First-principles data

m-HfO₂, As_O, charge +2, spin 1/2, on the O site with 3 Hf at a mean 2.08 Å, about C1 symmetry, nucleus: O with 4 Hf at 2.05 to 2.29 Å, 2.54 Å from the atom with the most spin by HSE06 hybrid DFT (remark: this charge is never the stable one) => principal component of A(¹⁷O) with the smallest absolute value -11.0 MHz, ¹⁷O A-tensor eigenvalue of intermediate magnitude -11.2 MHz, ¹⁷O HFC principal value A_ii (greatest in magnitude) -23.5 MHz, core correction A_1c to the ¹⁷O Fermi-contact hyperfine coupling 3.02 MHz